First-principles data

Calculations on dissolved Ag in Ti5Si3 in P63/mcm (rich limits set by the pure elements or spontaneous vacancies, ignoring other compounds) with r2SCAN meta-GGA (remark: this method missed its lab check) yield an equilibrium activation energy for diffusion by the Ti vacancy mechanism, relative to its most stable site (Ti-rich limit) of 6.63 eV and an equilibrium activation energy Q for diffusion via Ti vacancies in the Si-rich limit, measured from its lowest-energy site of 4.13 eV.

With RPBE on r²SCAN geometries, we obtain for Ru dissolved in TiSi2 (titanium disilicide) in Fddd (element-rich limits at μi = μi(pure element) or where a vacancy formation energy reaches zero, other compounds neglected) (remark: the same calculation in r2SCAN missed its lab check; this route is in doubt) an equilibrium activation energy for diffusion by the Ti vacancy mechanism, relative to its most stable site (Ti-rich limit) of 7.41 eV and an equilibrium activation energy Q for diffusion via Ti vacancies in the Si-rich limit, measured from its lowest-energy site of 5.86 eV.

Calculations on Mo dissolved in Ti2N (dititanium nitride) in P42/mnm (element-rich limits at μi = μi(pure element) or where a vacancy formation energy reaches zero, other compounds neglected) with RPBE on r²SCAN geometries (remark: the same calculation in r2SCAN missed its lab check) yield an equilibrium activation energy for diffusion by the Ti vacancy mechanism, relative to its most stable site (Ti-rich limit) of 6.31 eV and an equilibrium activation energy Q for diffusion via Ti vacancies in the N-rich limit, measured from its lowest-energy site of 4.53 eV.

Calculations on Mo dissolved in TiN (titanium nitride) in Fm-3m (element-rich limits at μi = μi(pure element) or where a vacancy formation energy reaches zero, other compounds neglected) with PBEsol on r²SCAN geometries (remark: the same calculation in r2SCAN missed its lab check) yield an equilibrium activation energy for diffusion by the Ti vacancy mechanism, relative to its most stable site (Ti-rich limit) of 6.83 eV and an equilibrium activation energy Q for diffusion via Ti vacancies in the N-rich limit, measured from its lowest-energy site of 4.30 eV.